Simulation summary

AuPt2Ti (#59) | r2SCAN | reflectance (450 nm) 56 % | reflectance (550 nm) 55 % | reflectance (633 nm) 59 % | reflectance (650 nm) 58 %
NiSeS (#156) | r²SCAN+rVV10 | reflectance (450 nm) 62 % | reflectance (550 nm) 62 % | reflectance (633 nm) 61 % | reflectance (650 nm) 60 %
NiZr2Sc (#63) | r2SCAN | reflectance (450 nm) 56 % | reflectance (550 nm) 61 % | reflectance (633 nm) 59 % | reflectance (650 nm) 60 %
AgAuZnGa (F-43m) | r2SCAN | reflectance (450 nm) 71 % | reflectance (550 nm) 72 % | reflectance (633 nm) 72 % | reflectance (650 nm) 72 %
Ni5In3Sn2 (Cmcm) | r2SCAN | reflectance (450 nm) 43 % | reflectance (550 nm) 44 % | reflectance (633 nm) 48 % | reflectance (650 nm) 48 %
RhMoNb6 (#200) | r2SCAN | reflectance (450 nm) 64 % | reflectance (550 nm) 67 % | reflectance (633 nm) 68 % | reflectance (650 nm) 68 %
Ga2Ba3GeSi (#44) | r2SCAN | reflectance (450 nm) 44 % | reflectance (550 nm) 41 % | reflectance (633 nm) 42 % | reflectance (650 nm) 43 %
Al5CuIrBa (#44) | r2SCAN | reflectance (450 nm) 52 % | reflectance (550 nm) 54 % | reflectance (633 nm) 61 % | reflectance (650 nm) 61 %
Zn7Mg6 (#166) | r2SCAN | reflectance (450 nm) 83 % | reflectance (550 nm) 84 % | reflectance (633 nm) 83 % | reflectance (650 nm) 83 %
Ga7Ag5 (#12) | r2SCAN | reflectance (450 nm) 77 % | reflectance (550 nm) 76 % | reflectance (633 nm) 77 % | reflectance (650 nm) 78 %
Ga2Rh4CoFe (#123) | r2SCAN | reflectance (450 nm) 54 % | reflectance (550 nm) 53 % | reflectance (633 nm) 53 % | reflectance (650 nm) 54 %
Al3Pt12Nb (#123) | r2SCAN | reflectance (450 nm) 63 % | reflectance (550 nm) 63 % | reflectance (633 nm) 59 % | reflectance (650 nm) 59 %